| Crystal | Space group | Case | Theory | Result |
|---|---|---|---|---|
| VMo₂TaTe₈ | P3m1, #156 | - | rev-vdW-DF2 | DOS within ~0.4 eV of E_F 0.409 states/eV per atom; spin polarization near the Fermi level -6.13 %; largest local magnetic moment (spin contribution) 0.843 Bohr magnetons |
| HfTiZr₂O₂ | P1, #1 | under 6 GPa pressure | HSE03 | DOS within ~0.4 eV of E_F 0.263 states/eV per atom |
| HfZrIn₆ | I4mm, #107 | - | DFT (PBEsol) | DOS within ~0.4 eV of E_F 0.313 states/eV per atom; energy relative to the ordered P4/nmm structure -0.239 meV atom⁻¹ |
| Mn₂Ge | P6₃/mmc, #194 | ferromagnetically ordered | HSE06 hybrid DFT | DOS within ~0.4 eV of E_F 0.323 states/eV per atom; spin polarization near the Fermi level -27.30 %; largest local magnetic moment (spin contribution) 3.506 Bohr magnetons |